First-principles data

vacuum-separated ZrO<sub>2</sub> (100) slab containing 6 cation layers and constructed from the monoclinic structure (space group P21/c), at -1.5% biaxial strain, bare by r2SCAN+rVV10 (remark: not checked against measurements) → in-plane stress along the cell's 5.16 Å edge (of the equally strained bulk crystal, positive if tensile) -6.88 GPa, in-plane stress perpendicular to the cell's 5.16 Å edge (of the equally strained bulk crystal, positive if tensile) -4.24 GPa, in-plane shear stress magnitude along the cell's 5.16 Å edge (of the equally strained bulk crystal) 0.01 GPa, surface stress along the cell's 5.16 Å edge (positive if tensile) 1.42 N/m, surface stress perpendicular to the cell's 5.16 Å edge (positive if tensile) -1.03 N/m, magnitude of the shear surface stress along the cell's 5.16 Å edge 0.00 N/m